formula	system	method	remark	¹⁷O C_Q [MHz]
low-density non-crystalline InGaZnO4 (mass density 4.75 g/cm³)	O atom (bonded to 1 In and 2 Ga at 1.82 to 2.10 Å) (the lower in coupling of 2 such), pristine, quenched model 4	r2SCAN with semicore states	such values missed their lab check; a learned potential made the glass	3.93